Simulation summary

According to LDA, defect chalcopyrite CdGa2S4 has a ΔHf of -0.71 eV/atom.